{"compound": "OH-terminated amorphous SiO2 (4.1 OH nm⁻²)", "system": "reaction MoOF4 → MoOF3* + F* at a full inhibitor layer of acetic acid (bound by AcOH + OH* → C2H3O2* + H2O; 3.4 per nm²), 1.45 nm² cell, gas at 10 Pa", "method": "transition-state theory on optB88-vdW//r2SCAN+rVV10", "remark": "not checked against measurements; one patch of a glass that a learned potential made; the product can fall back, so it assumes a further step that takes 1 s; the slab has a lower form; with estimated vibrations", "log10 of the net rate per site in s⁻¹ at 250 °C, ignoring competing reactions": -17.5, "log10 of the net rate per site in s⁻¹ at 400 °C, ignoring competing reactions": -16.7, "log10 of the net rate per site in s⁻¹ at 550 °C, ignoring competing reactions": -16.2}
{"compound": "bare Ru(0001)", "system": "reaction iPrOH → OiPr* + H* (by O-H scission; iPrOH = isopropanol), 1.01 nm² cell, gas at 10 Pa", "method": "transition-state theory on optB88-vdW//r2SCAN+rVV10", "remark": "r2SCAN+rVV10 missed its lab check on sticking probabilities; assumes that the H is carried off; with estimated vibrations", "log10 of the net rate per site in s⁻¹ at 150 °C, ignoring competing reactions": 4.3, "log10 of the net rate per site in s⁻¹ at 250 °C, ignoring competing reactions": 3.7, "log10 of the net rate per site in s⁻¹ at 350 °C, ignoring competing reactions": 3.2, "log10 of the net rate per site in s⁻¹ at 450 °C, ignoring competing reactions": 2.9}
{"compound": "a-Si3N4 with 4.3 NH2/nm² and 4.3 NH/nm²", "system": "reaction WF6 → WF5* + F* (opening one of the surface's Si-N bonds), 1.16 nm² cell, gas at 10 Pa", "method": "transition-state theory on optB88-vdW//r2SCAN+rVV10", "remark": "r2SCAN+rVV10 missed its lab check on sticking probabilities; a higher saddle may lie on the way; an unconfirmed saddle; its edge-sharing tetrahedra may be unusually reactive; one patch of a glass that a learned potential made; the adsorbed molecule has a nearly broken bond; the product can fall back, so it assumes a further step that takes 1 s; the slab has a lower form; with estimated vibrations", "log10 of the net rate per site in s⁻¹ at 150 °C, ignoring competing reactions": 4.1, "log10 of the net rate per site in s⁻¹ at 250 °C, ignoring competing reactions": 2.8, "log10 of the net rate per site in s⁻¹ at 350 °C, ignoring competing reactions": 0.4, "log10 of the net rate per site in s⁻¹ at 450 °C, ignoring competing reactions": -1.3}
{"compound": "OH-terminated amorphous Al2O3 (7.2 OH nm⁻²)", "system": "reaction O-H* + Mo(NMe2)4 → O-Mo(NMe2)3* + HNMe2 (Mo(NMe2)4 = tetrakis(dimethylamido)molybdenum) at a full inhibitor layer of bis(dimethylamino)dimethylsilane (bound by SiMe2(NMe2)2 + H* → SiC4H12N* + C2H7N; 1.8 per nm²), less one molecule per cell,, 1.11 nm² cell, gas at 10 Pa", "method": "transition-state theory on HSE06-D3(BJ)//r2SCAN+rVV10", "remark": "not checked against measurements; an unconfirmed saddle; its electronic state is in doubt; one patch of a glass that a learned potential made; the slab has a lower form; with estimated vibrations", "log10 of the net rate per site in s⁻¹ at 150 °C, ignoring competing reactions": 3.1, "log10 of the net rate per site in s⁻¹ at 250 °C, ignoring competing reactions": 1.3, "log10 of the net rate per site in s⁻¹ at 350 °C, ignoring competing reactions": 0.2}
{"compound": "OH-terminated amorphous HfO2 (6.7 OH nm⁻²)", "system": "reaction O-H* + HfCl4 → O-HfCl3* + HCl at a full inhibitor layer of iodoethane (bound by EtI → C2H5* + I*; 1.7 per nm²), 1.19 nm² cell, gas at 10 Pa", "method": "transition-state theory on r2SCAN+rVV10", "remark": "not checked against measurements; one patch of a glass that a learned potential made; with estimated vibrations", "log10 of the net rate per site in s⁻¹ at 150 °C, ignoring competing reactions": -1.1, "log10 of the net rate per site in s⁻¹ at 250 °C, ignoring competing reactions": 1.6, "log10 of the net rate per site in s⁻¹ at 350 °C, ignoring competing reactions": 3.0}
{"compound": "pristine W(110)", "system": "reaction [C4H7O]* + Hf(NEtMe)4 → NEtMe* + [C4H7O]Hf(NEtMe)3* (Hf(NEtMe)4 = tetrakis(ethylmethylamido)hafnium) at a full inhibitor layer of butanal (bound by butanal → C4H7O* + ½ H2; 4.0 per nm²), 1.48 nm² cell, gas at 10 Pa", "method": "transition-state theory on optB88-vdW//r2SCAN+rVV10", "remark": "not checked against measurements; from a constrained structure, not a true saddle; the final products' energy is unknown; the top may be a constrained point on the way into the layer; with estimated vibrations", "log10 of the net rate per site in s⁻¹ at 150 °C, ignoring competing reactions": -44.1, "log10 of the net rate per site in s⁻¹ at 250 °C, ignoring competing reactions": -37.0, "log10 of the net rate per site in s⁻¹ at 350 °C, ignoring competing reactions": -32.2}
{"compound": "OH-terminated amorphous TiO2 (4.1 OH nm⁻²)", "system": "reaction C5H7O2* + H2O → Hacac + OH* at a full inhibitor layer of acetylacetone (enol) (bound by Hacac + OH* → C5H7O2* + H2O; 2.0 per nm²), 1.46 nm² cell, gas at 10 Pa", "method": "transition-state theory on HSE06-D3(BJ)//r2SCAN+rVV10", "remark": "r2SCAN+rVV10 missed its lab check on layers' densities and losses; one patch of a glass that a learned potential made; the loss may only thin the layer", "log10 of the net rate per site in s⁻¹ at 150 °C, ignoring competing reactions": -2.6, "log10 of the net rate per site in s⁻¹ at 250 °C, ignoring competing reactions": -0.9, "log10 of the net rate per site in s⁻¹ at 350 °C, ignoring competing reactions": -0.2, "log10 of the net rate per site in s⁻¹ at 450 °C, ignoring competing reactions": 0.0}
{"compound": "pristine Mo(110)", "system": "reaction MoOF4 → MoF4* + O* at a full inhibitor layer of butanethiol (bound by BuSH → C4H9S* + ½ H2; 5.9 per nm²), less one molecule per cell,, 1.54 nm² cell, gas at 10 Pa", "method": "transition-state theory on rev-vdW-DF2//r2SCAN+rVV10", "remark": "not checked against measurements; from a constrained structure, not a true saddle; the adsorbed precursor is ionized, so this holds only at about one per cell; the inhibitors move aside, over an unknown barrier; the rate leaves out the wait in a deeper state, so may be far too fast; the top may be a constrained point on the way into the layer; with estimated vibrations", "log10 of the net rate per site in s⁻¹ at 250 °C, ignoring competing reactions": 4.2, "log10 of the net rate per site in s⁻¹ at 400 °C, ignoring competing reactions": 4.2, "log10 of the net rate per site in s⁻¹ at 550 °C, ignoring competing reactions": 3.6}
{"compound": "pristine Cu(111)", "system": "reaction [C5H7O2]* + Zr(NMe2)4 → NMe2* + [C5H7O2]Zr(NMe2)3* (Zr(NMe2)4 = tetrakis(dimethylamido)zirconium) at a full inhibitor layer of acetylacetone (enol) (bound by Hacac → C5H7O2* + ½ H2; 2.7 per nm²), less one molecule per cell,, 1.48 nm² cell, gas at 10 Pa", "method": "transition-state theory on r2SCAN+rVV10", "remark": "not checked against measurements; a product has no bond to the surface, and might desorb; from a constrained structure, not a true saddle; the product can fall back, so it assumes a further step that takes 1 s; with estimated vibrations", "log10 of the net rate per site in s⁻¹ at 150 °C, ignoring competing reactions": 4.1, "log10 of the net rate per site in s⁻¹ at 250 °C, ignoring competing reactions": 0.7, "log10 of the net rate per site in s⁻¹ at 350 °C, ignoring competing reactions": -2.2}
{"compound": "pristine TiN(100)", "system": "reaction [C4H9S]* + Ru(PhEt)(Et-chd) → [C4H9S]Ru(PhEt)* + Et-chd (Ru(PhEt)(Et-chd) = (1-ethyl-1,4-cyclohexadiene)(ethylbenzene)ruthenium) at a full inhibitor layer of butanethiol (bound by BuSH → C4H9S* + ½ H2; 5.6 per nm²), less one molecule per cell,, 1.78 nm² cell, gas at 10 Pa", "method": "transition-state theory on r2SCAN+rVV10", "remark": "not checked against measurements; from a constrained structure, not a true saddle; its electronic state is in doubt; the final products' energy is unknown; the reference layer relaxed to a lower form; with estimated vibrations", "log10 of the net rate per site in s⁻¹ at 150 °C, ignoring competing reactions": -44.7, "log10 of the net rate per site in s⁻¹ at 250 °C, ignoring competing reactions": -36.4, "log10 of the net rate per site in s⁻¹ at 350 °C, ignoring competing reactions": -30.8}